{"formula": "wurtzite AlN", "case": "Al-site Hg, spin magnetic moments of 1 and 0 μB in charge states 0 and -1, respectively", "xc": "HISS + one-dimensional multiphonon theory with HSE06 coupling", "remark": "from an extrapolated curve; other routes probably dominate; near or past the s-wave limit, so it only shows fast capture; such values missed their lab check badly, and real capture can be far faster", "hole capture cross-section σp at 300 K via direct multiphonon emission, defect charge q = -1 before capture [cm²]": 7.1e-16}
{"formula": "amorphous In-Ga-Zn oxide (In:Ga:Zn = 2:2:1)", "case": "H on metal at interstitial H (charge -1)", "xc": "HSE06 on r2SCAN geometries", "remark": "such values missed their lab check, which had only other elements; a learned potential made the glass; some sites aren't minima in HSE06; some sites include a lasting rearrangement of the glass; most sites probably have a lower form", "arithmetic mean of the ²H C_Q magnitudes at 32 sites [MHz]": 0.057, "lowest absolute value of C_Q(²H) across 32 sites [MHz]": 0.015, "²H C_Q magnitude (max. of 32 sites) [MHz]": 0.088, "SD (1σ) of abs(C_Q) for ²H over 32 sites [MHz]": 0.017, "size of the quadrupole coupling C_Q of ²H (mean over the 4 sites where it's bonded to 1 Ga) [MHz]": 0.076, "size of the quadrupole coupling C_Q of ²H (mean over the 3 sites where it's bonded to 1 Ga and 1 Zn) [MHz]": 0.059}
{"formula": "reaction Rh(acac)* → Rh* + acac* on Rh(111)", "case": "acac: acetylacetonate", "xc": "RPBE//rev-vdW-DF2", "remark": "this method puts whole depositions too far uphill", "reaction energy E_rxn, non-interacting separate adsorbates [eV]": 0.51}
{"formula": "oxygen vacancy occupied by one hydrogen atom in amorphous InGaZnO4 (quench rate 270 K/ps)", "case": "site-averaged (3 sites) with 2 In + 1 Ga in the surrounding shell", "xc": "HSE06", "remark": "a learned potential made the glass; not checked against measurements; in r2SCAN it would probably ionise first at some sites", "lowest activation energy for one-step transfer of H from metal to oxygen forming OH, charge +1 [eV]": 1.37}